Calculated properties

Task: estimate the transition-state theory on rev-vdW-DF2//r2SCAN+rVV10 (no better than guessing on published processes) result for the initial uptake of MoO2Cl2 with no inhibitor on clean ruthenium (10-10) versus OH-terminated amorphous HfO2 (6.7 OH/nm²) (gas-phase precursor at a pressure of 10 Pa) (remark: this method missed its lab check on sticking probabilities; first steps on ideal surfaces, not a film's selectivity; one patch of a glass that a learned potential made; this approach missed its lab check on selectivity; uptake on Ru(10-10) may be too high).
Answer: log10 of the ratio of the uptake rate on Ru(10-10) to that on HfO2 at 250 °C 0.0, log10 of the ratio of the uptake rate on Ru(10-10) to that on HfO2 at 400 °C 0.1 and log10 of the ratio of the uptake rate on Ru(10-10) to that on HfO2 at 550 °C 0.4